Simulation summary

r2SCAN meta-GGA gives LaRu2FeO6 (space group R3) a formation energy from the elements of -1.81 eV per atom.

SevenNet-l3i5 (machine-learned potential) predicts that Ba2IrAu (space group R3m) has a formation energy from the elements of -0.37 eV per atom.

r2SCAN meta-GGA predicts that Sr2MgRhO6 (space group R-3) has a formation energy from the elements of -2.21 eV per atom.

DFT (PBEsol) predicts that La2AlInO6 (space group R-3) (remark: doubtful) has a direction-averaged hole mass mh (harmonic mean) of 1.510 m0.

HSE06@PBE predicts that KH2PO3S (space group Cm) (+2% biaxial strain parallel to (001)) has a calculated direct band gap of 5.922 eV.

r2SCAN-L predicts that VS2H (space group R3m) (+3% uniaxial strain along [1-100]) has a direction-averaged hole mass mh (harmonic mean) of 1.522 m0.

r2SCAN meta-GGA gives Ta4FeCu3 (space group P4/mmm) (on the lattice of Zr4FeCu3) a transverse wave speed cT in a polycrystalline solid of 1.188 km s⁻¹ and a Debye temperature from elastic constants of 155.6 K.

DFT (PBEsol) predicts that TaTiCo6 (space group Pmm2) has a length of lattice vector a of 4.056 Å, a length of lattice vector b of 5.032 Å, a unit-cell parameter c of 4.512 Å, a mass density of 10.50 g/cc, a mean NN distance of 2.451 Å and a smallest first-neighbour distance of titanium of 2.498 Å.

PET-OMat-S (machine-learned potential) gives Li3InSc8Ni4 (space group I4/mmm) a bulk modulus B0 of 38 GPa.

DFT (PBEsol) predicts that Cd3SbCl3 (space group Pm) has a direction-averaged hole mass mh (harmonic mean) of 0.204 m0, an arithmetic mean of the Voigt and Reuss shear moduli of 5.47 GPa, a VRH Young's modulus of 14.25 GPa, a ν (Hill average) of 0.303 and a polycrystalline longitudinal elastic wave velocity vl of 2.199 km s⁻¹.

r2SCAN meta-GGA gives AlCrRh4Ga2 (space group P4/mmm) a mass density of 9.691 g/cc, a mean NN distance of 2.589 Å, a length of lattice vector a of 4.238 Å, a unit-cell parameter c of 6.012 Å and an avg. NN distance at the Al site (8 neighbors) of 2.580 Å.

DFT (PBEsol) predicts that GdGa2 (space group P6/mmm) (uniaxial [1-100] strain of +1%) has a magnetic moment of 2.38 μ_B/atom.

r2SCAN meta-GGA gives B2PAs (space group I-42d) (uniaxial [001] strain of +1.6%) a calculated direct band gap of 1.706 eV.

PET-OMat-S (machine-learned potential) predicts that Y2NiGe3 (space group P6/mmm) (biaxially strained by +3% in the (11-20) plane, cell otherwise fixed) has a strain energy Es of 20.57 meV/atom and a mean in-plane stress (negative in compression) of 5.160 GPa.

r2SCAN+D3(BJ) predicts that In7AlP8 (space group Amm2) has a calculated band gap of 1.39 eV.

r2SCAN meta-GGA gives Sc3Co4Cu (space group R-3m) a formation energy from the elements of -0.06 eV per atom.